DFT results

At the hybrid DFT (HSE06) level, the (101) surface of Pr3NS3 in Pnma (ending in half a plane of S over half a plane of S and Pr, from the bulk band edges) (remark: 4f levels left out) shows an ionization energy of 5.6 eV. At the RPA+ on HSE06's orbitals level, Mo$_\text{i}$ diffusion in diamond-cubic Si (neutral) (remark: At the highest saddle the closed shell isn't the lowest electronic state; If the spin changes on the way, to 2 unpaired electrons, the barrier in r2SCAN could be as low as 2.26 eV; If the spin changes on the way, to 2 unpaired electrons, the barrier in HSE06 could be as low as 2.20 eV; If the spin changes on the way, to 4 unpaired electrons, the barrier in r2SCAN in the smaller cell could be as low as 2.32 eV) shows a 3D migration barrier of 2.60 eV.